Calculated properties

Calculations on NpSe3 [P2_1/m] with r2SCAN+rVV10 yield a Pugh ratio (K/G) of 1.94, a vl of 2.72 km s⁻¹, a transverse acoustic velocity of 1.50 km s⁻¹, an average sound velocity of 1.67 km s⁻¹, a Debye temperature (ΘD) of 166 K and a κL,min of 0.35 W m-1 K-1. With r²SCAN, we obtain for Sr3Rh4Ga4 [I-43m] (remark: metallic, and in good metals electrons carry most of the heat) a Pugh ratio (K/G) of 2.50, a vl of 4.54 km s⁻¹, a transverse acoustic velocity of 2.32 km s⁻¹, an average sound velocity of 2.60 km s⁻¹, a Debye temperature (ΘD) of 280 K and a κL,min of 0.67 W m-1 K-1.